{"formula": "InSb (100)/tetragonal BaTiO3 (100) interface, lattice match 2", "xc": "r²SCAN+rVV10", "interfacial work of separation [J/m²]": 0.679, "minimum distance across the interface d_min [Å]": 2.28, "interface dipole potential step ΔV [eV]": 0.292}
{"formula": "Ni3FeSe4", "sg": "P-3m1", "xc": "DFT-r2SCAN", "enthalpy of formation [eV/atom]": -0.3}
{"formula": "Ag (111) contact on Y2MoO6 (110)", "xc": "r²SCAN+rVV10 with HSE06 band edges", "remark": "this method failed a lab check: a barrier's change between two metals on one substrate", "electron injection barrier [eV]": 0.355, "hole injection barrier [eV]": 2.98}
{"formula": "ZrAl3 (001)/InN (10-10) interface", "xc": "r²SCAN+rVV10", "minimum distance across the interface d_min [Å]": 1.89, "interface dipole potential step ΔV [eV]": -0.159}